Simulation summary

formula; case; method; remark; result
interstitial oxygen in amorphous indium gallium zinc oxide (In:Ga:Zn = 1:2:1); site mean; HSE06; "a learned potential made the glass; not checked against measurements; it may sooner change its charge at most sites; a lower hop is often missed"; lowest single-hop barrier (charge 0, the O-O bond passes to another pair of O) 1.55 eV
H at an O vacancy site in amorphous In Sb oxide with In and Sb in the atomic ratio 5:1; site mean; HSE06; "a learned potential made the glass; not checked against measurements; in r2SCAN it would probably ionise first at some sites"; "lowest Eb, metal-bound H → OH, single hop, charge +1 0.91 eV; lowest elementary-step migration energy of metal-bound H to another metal, charge +1 1.75 eV"
an O vacancy in amorphous In-Y oxide (In:Y = 5:1); mean over sites; DD-PBE0; "a learned potential made the glass; not checked against measurements"; lowest single-step vacancy migration energy, charge state +2 0.67 eV
H at an O vacancy site in amorphous In Mg oxide with In and Mg in the atomic ratio 5:1; site mean; HSE06 (relaxed in HSE06); "a learned potential made the glass; not checked against measurements; in r2SCAN it would probably ionise first at some sites"; lowest elementary-step migration energy of metal-bound H to another metal, charge +1 1.22 eV
interstitial oxygen in amorphous indium gallium zinc oxide (In:Ga:Zn = 3:1:2); site mean; HISS; "a learned potential made the glass; not checked against measurements; it may sooner change its charge at some sites; a lower hop is often missed; the sites that gave a value needn't be typical"; lowest single-hop barrier (charge -2, the spare oxide ion moves on) 0.64 eV
F_i in a-In-Ga-O (In:Ga = 1:5); site mean; HSE06; "a learned potential made the glass; not checked against measurements; a lower hop is often missed; one hop doesn't show how mobile it is"; minimum migration barrier for a single F hop in the -1 charge state 0.91 eV
an O vacancy holding one H in amorphous In-Ga-Sn-Zn oxide (In:Ga:Sn:Zn = 2:1:1:2); mean over sites; HISS; "a learned potential made the glass; not checked against measurements"; lowest elementary-step migration energy of metal-bound H to another metal, charge +1 1.62 eV